Calculations on Ag on Pd's site at the 1/2⟨110⟩ edge dislocation in Pd [Fm-3m] (Burgers vector 1/2⟨110⟩, line along ⟨112⟩, glide plane (111), one defect per 9.5 Å of line) with PBEsol yield a distance of its best site from the core's centre of 3.5 Å. Calculations on the silicon vacancy at the vacancy-type Frank partial dislocation in silicon [No. 227] (Burgers vector 1/3⟨111⟩, line along ⟨110⟩, fault plane (111), core structure: 5/7 ring, with every atom fourfold, one defect per 15.4 Å of line) with r²SCAN yield a distance of its best site from the core's centre (charge 0) of 1.4 Å.